First-principles data

compound; system; method; remark; net growth per cycle (GPC) of Ir at 100 °C [atoms/nm²]
two-step thermal ALD of Ir on the Ir(111) substrate (A: Ir(Me-amd)(CO)2, B: HCHO); doses: 10 Pa for 2 s then 100 Pa for 10 s, with 5 s purges, Me-amd: N,N'-dimethylacetamidinate; a mean-field microkinetic model on rev-vdW-DF2 (worse than guessing on published processes); "this model missed its lab check; the model has no sink for the precursor's carbon, so any that stays limits growth; no growth of Ir, with solid C favoured; that may be false, as this functional puts deposition too far uphill; not yet steady"; 0.024